First-principles data

Crystal; Symmetry; System; Functional; Result
ZrS3; P21/m; temperature: 300; HSE06+D3; "κL along the highest-κL direction (BTE, HSE06, 300 K) 23.52 W/m·K; Tr(κL)/3 of the isotope-pure crystal at 300 K from the phonon Boltzmann equation with HSE06 13.46 W/m·K; four-phonon scattering rate normalized to the total rate for heat-carrying phonons at 300 K (BTE at the HSE06 level) 11.0 %; Λ50 at 300 K (phonon BTE, HSE06) 56.7 nm; phonon thermal conductivity along a at 300 K from the BTE with HSE06 force constants 13.72 W/m·K; κ_lat along the b axis at 300 K from the phonon Boltzmann equation in HSE06 23.52 W/m·K"
TlPt2Se3; P-3m1; -; HSE06; κL along the highest-κL direction (BTE, HSE06, 300 K) 3.26 W/m·K